First-principles data

## Ni(dmap)2 adsorbed on Ni/Si-terminated NiSi(111) precovered with 7.8 Ni per nm², 1.54 nm² cell, dmap: 1-dimethylamino-2-propoxide
rev-vdW-DF2 results
largest C-O bond length inside the adsorbate: 1.47 Å
largest C-N bond length inside the adsorbate: 1.48 Å
intra-adsorbate Ni–N bond length: 2.20 Å